Calculations on the first transition state in the aqueous cleavage of the Si-C bond of Si(OH)3-CH3 (a cluster model of a low-k organosilicate) by water (helped by NH3) (3 further explicit waters, etchant at 1 mol/L, associative path; at this point: Si-O forms and H transfer) with ωB97M-V/SMD//B3LYP-D4 yield a Si-C Wiberg bond order (bond to the leaving group) of 0.76, an intrinsic atomic orbital charge on the central Si of 1.78 e, an intrinsic atomic orbital charge on the leaving C of -0.93 e and a Si-O Wiberg bond order (forming bond) of 0.44.